| Formula | Space group | Case | Theory | Result |
|---|---|---|---|---|
| V3Mn3Ga2N2 | P-4m2 | - | DFT (PBEsol) | net spin moment 0.38 μB per atom |
| Mg3CdZn4O8 | Pm | - | SevenNet-l3i5 (machine-learned potential) | Voigt–Reuss–Hill shear modulus 36.64 GPa; polycrystalline Young's modulus (Hill) 99.62 GPa |
| MnRh2O4 | Fd-3m | ε_biax = +2.4% in the (001) plane | PW91 | net spin moment 0.00 μB per atom |
| LuTiFe11 | Imm2 | - | DFT (PBE) | formation energy per atom -0.09 eV per atom |
| PtHgSeTe | P4/mmm | - | PET-OMAD-S (machine-learned potential) | cell volume per atom 21.8 A^3/atom |
| wurtzite InAs | P63mc | - | DFT-LDA | elastic constant C44 22.27 GPa |
| Zn2PbBi | Pm | - | DFT (PBE) | a-axis length 4.328 Å; lattice constant b 4.243 Å; cell parameter along the c axis 5.715 Å; mass density 9.289 g/cm³; average nearest-neighbor distance ⟨dNN⟩ 2.830 Å; conventional unit-cell parameter β 111.3 degrees |
| W4Mo3 | Fmm2 | ε_biax = -0.5% in the (001) plane | EAM (force field) | cell volume per atom 15.7 A^3/atom |